We ran HSE06 hybrid DFT on a Si atom (bonded to 3 C at 1.84 to 1.85 Å; 2.2 Å from the defect's centre; 1.2 Å into the 4H-SiC from the interface at the Si face (0001) of 4H-SiC) at an O vacancy with added F (charge 0; spin moment 1 μB; 1.0 Å into the amorphous SiO2 from the interface at the Si face (0001) of 4H-SiC) in a stack of SiO2 on the polar faces of 4H-SiC (remark: one small model of the interface) and found that its ground-state intrinsic atomic orbital (IAO) charge on the silicon atom is 0.91 e.